First-principles data

compound  space group  case  method  result
cubic AgInLi$_{2}$  Fm$\bar{3}$m  -  r²SCAN  elastic constant C44 40.69 GPa; Poisson's ratio (Hill average) 0.294
tetragonal C$_{2}$CuNi$_{7}$  P4/mmm  -  PET-OMat-S (machine-learned potential)  elastic constant C44 37.08 GPa
SnSi5  P3m1  on the lattice of GeSi5  PET-OMat-S (machine-learned potential)  elastic constant C44 40.76 GPa; Poisson's ratio (Hill average) 0.304; longitudinal speed of sound in a polycrystal 6.908 km/s; transverse speed of sound in a polycrystal 3.663 km/s; elastic Debye temperature 442.6 K
GeSiC2  I-42d  -  PET-MAD-S 1.6 (machine-learned potential)  elastic constant C44 213.3 GPa; Poisson's ratio (Hill average) 0.167; Vickers hardness (empirical estimate) 24.92 GPa; longitudinal speed of sound in a polycrystal 9.421 km/s; transverse speed of sound in a polycrystal 5.955 km/s; elastic Debye temperature 873.7 K
cubic AsCa$_{3}$I$_{3}$  Pm$\bar{3}$m  -  r²SCAN  elastic constant C44 15.86 GPa; Poisson's ratio (Hill average) 0.234; longitudinal speed of sound in a polycrystal 3.941 km/s; transverse speed of sound in a polycrystal 2.323 km/s; elastic Debye temperature 235.2 K
tetragonal Ni$_{2}$PdPt  P4/mmm  -  MACE-MPA-0 (machine-learned potential)  elastic constant C44 117.0 GPa; Poisson's ratio (Hill average) 0.323; longitudinal speed of sound in a polycrystal 4.848 km/s; transverse speed of sound in a polycrystal 2.482 km/s; elastic Debye temperature 349.1 K
tetragonal C$_{3}$NbTaTi  I4mm  -  SevenNet-l3i5 (machine-learned potential)  elastic constant C44 134.3 GPa; Poisson's ratio (Hill average) 0.251; longitudinal speed of sound in a polycrystal 7.591 km/s; transverse speed of sound in a polycrystal 4.379 km/s; elastic Debye temperature 650.5 K
LaIn2SiGe  I4mm  -  SevenNet-0 (machine-learned potential)  elastic constant C44 1.65 GPa; Poisson's ratio (Hill average) 0.444
hexagonal C$_{2}$SiV  P6$_{3}$mc  -  PET-OMat-S (machine-learned potential)  elastic constant C44 52.38 GPa; Poisson's ratio (Hill average) 0.310; longitudinal speed of sound in a polycrystal 8.897 km/s; transverse speed of sound in a polycrystal 4.666 km/s; elastic Debye temperature 697.0 K
In$_2$GaAlO$_6$  P$\bar{6}$m2  -  MACE-MPA-0 (machine-learned potential)  elastic constant C44 99.54 GPa
rhombohedral GaInSe$_{3}$  R$\bar{3}$  -  GGA-PBE  elastic constant C44 10.04 GPa; Poisson's ratio (Hill average) 0.378; longitudinal speed of sound in a polycrystal 3.743 km/s; transverse speed of sound in a polycrystal 1.659 km/s; elastic Debye temperature 192.0 K
Th2Cu  I4/mcm  -  MACE-MPA-0 (machine-learned potential)  elastic constant C44 27.59 GPa; Poisson's ratio (Hill average) 0.352; longitudinal speed of sound in a polycrystal 2.911 km/s; transverse speed of sound in a polycrystal 1.392 km/s; elastic Debye temperature 157.2 K